r2SCAN meta-GGA gives an ordered alloy with Si on 1 of 8 As sites in GaAs [F-43m] (charge-neutral Ga8As7Si cell with F-43m symmetry, under [111] uniaxial tensile stress, remaining stresses zero) a length of the most stretched Ga–As bond at 12.5% tensile strain of 2.706 Å, a length of the most stretched Ga–As bond at 15% tensile strain of 2.791 Å, a length of the most stretched Ga–As bond at 16.6% tensile strain of 2.856 Å, a length of the most stretched Ga–As bond at 17.5% tensile strain of 2.900 Å, a length of the most stretched Ga–As bond at 18.8% tensile strain of 2.968 Å and a length of the most stretched Ga–As bond at 20% tensile strain of 3.042 Å.